Simulation summary

According to r2SCAN+rVV10, Pb on In's site in zinc-blende InP (F-43m) (remark: this charge state isn't settled) has a nearest-neighbour Pb–P distance, charge state 0 of 2.68 Å and a lead displacement from the lattice site in the 0 charge state of 0.07 Å.